{"compound": "LiInO2", "space_group": "R-3m", "method": "v2-sregTM", "remark": "doubtful", "hole eff. mass (directional harmonic avg.) [m0]": 1.153}
{"compound": "ordered Mg₀.₅Zn₀.₅O", "space_group": "R3m", "method": "GLLB-SC", "remark": "doubtful", "hole eff. mass (directional harmonic avg.) [m0]": 0.888}